Relaxed structures from a DFT study of one impact of a neutral 50 eV Ar atom on Si(100)-(2×1), with one Cl on each dimer atom; on a line that passes 0.91 Å from Cl 1.9 Å above the top and 1.65 Å from Si 1.2 Å below the top

They can include metastable forms, forms that only their symmetry keeps from distorting, and reference structures, such as a clean host or a free molecule. Many lattices were held, and may come from another functional. Learned potentials proposed many of the starting structures, and made any amorphous part.

A slab after an impact (15 Cl, 32 H and 144 Si atoms, net moment 1 μB), relaxed in RPBE with the first 64 atoms held:
191
Lattice="10.8715 10.8715 0 -10.8715 10.8715 0 0 0 27.6" pbc="T T F"
H 0.805 0.805 2.004
H 1.913 1.913 2.004
H -1.914 3.522 2
H 3.523 3.523 2.004
H -0.804 4.632 2
H 4.63 4.63 2.004
H -4.63 6.241 2.004
H 0.804 6.24 2
H 6.241 6.241 2.004
H -3.523 7.348 2.004
H 1.914 7.35 2
H 7.348 7.348 2.004
H -7.35 8.958 2
H -1.913 8.959 2.004
H 3.522 8.958 2
H 8.959 8.959 2.004
H -6.24 10.068 2
H -0.805 10.066 2.004
H 4.632 10.068 2
H 10.066 10.066 2.004
H -4.632 11.675 2
H 0.805 11.677 2.004
H 6.24 11.675 2
H -3.522 12.786 2
H 1.913 12.784 2.004
H 7.35 12.786 2
H -1.914 14.393 2
H 3.523 14.395 2.004
H -0.804 15.503 2
H 4.63 15.502 2.004
H 0.804 17.111 2
H 1.914 18.221 2
Si 0 0 2.927
Si -2.718 2.718 2.927
Si 2.718 2.718 2.927
Si -5.436 5.436 2.927
Si 0 5.436 2.927
Si 5.436 5.436 2.927
Si -8.154 8.154 2.927
Si -2.718 8.154 2.927
Si 2.718 8.154 2.927
Si 8.154 8.154 2.927
Si -5.436 10.872 2.927
Si 0 10.872 2.927
Si 5.436 10.872 2.927
Si -2.718 13.589 2.927
Si 2.718 13.589 2.927
Si 0 16.307 2.927
Si -1.359 1.359 4.286
Si -4.077 4.077 4.286
Si 1.359 4.077 4.286
Si -6.795 6.795 4.286
Si -1.359 6.795 4.286
Si 4.077 6.795 4.286
Si -9.513 9.513 4.286
Si -4.077 9.513 4.286
Si 1.359 9.513 4.286
Si 6.795 9.513 4.286
Si -6.795 12.231 4.286
Si -1.359 12.231 4.286
Si 4.077 12.231 4.286
Si -4.077 14.948 4.286
Si 1.359 14.948 4.286
Si -1.359 17.666 4.286
Si -0.005 2.718 5.671
Si -2.727 5.444 5.653
Si 2.721 5.435 5.677
Si -5.436 8.153 5.68
Si -0.002 8.157 5.653
Si 5.437 8.152 5.677
Si -8.146 10.864 5.651
Si -2.718 10.873 5.68
Si 2.716 10.873 5.654
Si 8.155 10.878 5.671
Si -5.431 13.584 5.651
Si 0.001 13.589 5.68
Si 5.428 13.599 5.654
Si -2.713 16.304 5.651
Si 2.718 16.31 5.681
Si 0.009 19.019 5.651
Si -1.386 4.089 7.03
Si 1.343 6.809 7.036
Si -1.348 9.501 7.049
Si 4.062 9.528 7.038
Si -9.507 12.205 7.023
Si -4.088 12.243 7.05
Si 1.373 12.219 7.049
Si 6.783 12.257 7.03
Si -6.776 14.93 7.036
Si -1.37 14.961 7.05
Si -4.058 17.649 7.036
Si -1.334 20.38 7.023
Si -4.067 6.789 7.055
Si -6.797 9.526 7.054
Si 4.082 14.94 7.056
Si 1.348 17.672 7.056
Si -2.745 2.744 8.424
Si -5.41 5.412 8.433
Si -0.039 5.457 8.396
Si -2.701 8.148 8.44
Si -8.174 8.179 8.428
Si 2.7 8.171 8.415
Si -10.844 10.845 8.421
Si 0.023 10.849 8.428
Si -5.447 10.897 8.44
Si 5.414 10.912 8.396
Si -8.145 13.554 8.384
Si -2.744 13.618 8.428
Si 2.725 13.575 8.441
Si -5.4 16.273 8.416
Si -0.025 16.324 8.44
Si -2.683 19.019 8.384
Si -1.359 1.358 9.72
Si 1.339 4.061 9.673
Si -6.791 6.798 9.732
Si 4.087 6.785 9.709
Si 6.81 9.532 9.674
Si -1.36 12.235 9.732
Si -4.05 9.547 9.779
Si -6.822 12.234 9.847
Si 1.328 14.927 9.778
Si -1.361 17.699 9.848
Si -4.075 4.076 9.891
Si -1.368 6.782 9.86
Si -9.509 9.511 9.883
Si 1.364 9.508 9.866
Si 4.089 12.239 9.86
Si -4.071 14.945 9.889
Si 2.725 5.384 11.015
Si 5.487 8.148 11.017
Si 0.005 2.72 11.059
Si -5.427 8.161 11.082
Si 8.152 10.865 11.059
Si -0.042 13.55 11.15
Si 2.716 16.303 11.08
Si -2.674 10.917 11.151
Si -2.71 5.435 11.303
Si -0.001 8.132 11.253
Si -8.149 10.875 11.285
Si 2.737 10.874 11.252
Si -5.481 13.586 11.26
Si 5.437 13.583 11.303
Si -2.713 16.357 11.259
Si 0.001 19.024 11.288
Si 1.406 6.684 12.506
Si 4.184 9.466 12.505
Si 1.306 1.426 12.559
Si -1.282 4.015 12.572
Si 4.054 4.196 12.554
Si 6.674 6.818 12.555
Si -4.135 6.858 12.578
Si -6.729 9.456 12.574
Si -1.389 9.53 12.588
Si 9.447 9.567 12.561
Si -4.09 12.186 12.578
Si 6.856 12.151 12.571
Si 1.344 12.263 12.586
Si -1.315 14.963 12.576
Si 4.015 15.008 12.578
Si 1.418 17.601 12.574
Si 3.508 7.363 13.25
Si -3.148 14.021 13.684
Si -0.494 0.496 13.781
Si 2.275 3.217 13.765
Si 0.538 4.912 13.794
Si -5.938 5.94 13.804
Si -7.66 7.662 13.798
Si -3.207 8.647 13.822
Si 7.656 8.596 13.765
Si 5.959 10.332 13.794
Si -4.935 10.365 13.829
Si 8.658 13.083 13.784
Si 2.225 14.08 13.822
Si 0.507 15.807 13.828
Si 0.055 10.821 13.948
Si 5.064 5.804 13.999
Cl 1.317 9.565 15.052
Cl -1.004 11.873 15.398
Cl -0.001 0.015 15.748
Cl -8.072 13.637 15.736
Cl 8.163 13.575 15.749
Cl -3.388 14.293 15.725
Cl -2.764 18.945 15.738
Cl -5.451 5.453 15.771
Cl 0.114 5.489 15.757
Cl -8.16 8.164 15.758
Cl -2.684 8.163 15.782
Cl 5.384 10.763 15.753
Cl -5.4 10.853 15.8
Cl 2.708 13.553 15.781
Cl 0.027 16.275 15.799
